Simulation summary

rev-vdW-DF2 gives CH3N(CH2)CH3 adspecies on the Al termination of NiAl(100) a shortest bond from adsorbate C to surface Al of 2.05 Å, a shortest bond from adsorbate N to surface Al of 2.10 Å and a longest C-N bond length within the adsorbate of 1.53 Å.
rev-vdW-DF2 predicts that cyclo[CH2CH2CH2CH2CH2CH2CH2CH] adsorbed on an Al/Cu-terminated η2-CuAl(001) slab (axes b < c < a) has a shortest bond from adsorbate C to surface Al of 2.05 Å and a longest C-C bond length within the adsorbate of 1.54 Å.
rev-vdW-DF2 predicts that C2H2 adsorbed on Al-terminated D023-ZrAl3(110) has a shortest bond from adsorbate C to surface Al of 2.06 Å, a shortest bond from adsorbate C to surface Zr of 2.41 Å, a C-H bond length within the adsorbate of 1.10 Å and a C-C bond length within the adsorbate of 1.50 Å.